[r2SCAN] intermetallic La2Au3Zn2 [Cmcm]: electrons per atom (filled shells, Zn 3d) = 10, band centre from the Fermi level (filled shells, Zn 3d) = -7.51 eV